Simulation summary

According to DFT (PBEsol), a (110) thin film of HfPd2In (roughly 10 Å in thickness, outermost In sites occupied by Al) has a work function of 4.3 eV. At the DFT (PBEsol) level, RuRh8(1 0 0) surface in I4/mmm (slab thickness = 8.0 Å) shows a work function of 4.6 eV.